Calculated properties

r2SCAN-D4//ωB97X-D3(BJ) predicts that the gas-phase dissociative ionization e⁻ + SiH2(OH2) → SiH(OH2) + H⁺ + 2 e⁻ (remark: not checked against measurements) has a 0 K thermochemical threshold energy of 16.75 eV.